* thermal ALD of Ir on Ir(111) from Ir(Me-amd)(CO)2, then Si2H6, doses: 10 Pa for 2 s then 100 Pa for 10 s, with 5 s purges, Me-amd: N,N'-dimethylacetamidinate: a mean-field microkinetic model on optB88-vdW//rev-vdW-DF2 (worse than guessing on published processes) (remark: this model missed its lab check; the model has no sink for the precursor's carbon, so any that stays limits growth; unlimited, CVD-like growth from an endless supply of gas, with solid Si3N4 favoured; not yet steady) net number of Ir atoms deposited per unit area per cycle at 200 °C 0.51 atoms/nm²